Q: What does r2SCAN meta-GGA give for Pmc21 MgZnO$_2$ doped with 1.3×10^21 cm^-3 In on Zn sites (6.25% substitution) (ordered alloy, neutral dopants in a periodic supercell, undoped r2SCAN lattice parameters) (remark: the same calculation in HSE06 missed its lab check)?
A: The relative change in optical effective mass due to spin-orbit coupling for the undoped host with rigid bands at the same electron density is 0.0 %.

Q: What does r2SCAN meta-GGA give for Sb-substituted Zn$_2$SnO$_4$ (P$_{4122}$) (6.25% Sn-site substitution, [Sb] = 7.7×10²⁰ cm⁻³) (periodic charge-neutral doping, pristine r2SCAN lattice constants) (remark: the same calculation in HSE06 missed its lab check)?
A: The relative change in optical effective mass due to spin-orbit coupling for the undoped host with rigid bands at the same electron density is 0.0 %.